With r2SCAN, we obtain for the (103) ordered ScMg0.5Zn1.5 surface (space group P4/mmm) an E_surf of 1.3 J m⁻².
With r²SCAN+rVV10, we obtain for the (112) Bi2SnZn surface (space group I-42d) an E_surf of 0.6 J m⁻².